We ran DFT (r2SCAN) on Sc4GeSe3 (space group I4/mmm) and found that its highest phonon frequency ω_max is 259 cm⁻¹, its phonon band centre is 172 cm⁻¹, its TD derived from the average phonon frequency is 331 K, its largest phonon band gap is 0 cm⁻¹, its zero-point energy correction is 32.0 meV/atom and its specific heat cv at 298 K is 0.383 J/g·K.